Simulation summary

trigonal Cs6OTeS (space group No. 156) by DFT (PBEsol) (remark: doubtful: the cell and its end members may not have kept one structure) → energy of mixing from Cs6OTe2 and Cs6OS2 in the P-3m1 structure 11.73 meV/atom